DFT results

With r²SCAN with spin–orbit coupling, we obtain for mobile electrons in delta-germanium disulphide a peak relaxation-time-normalized power factor at 900 K of 29 ×10¹⁰ W/(m K² s).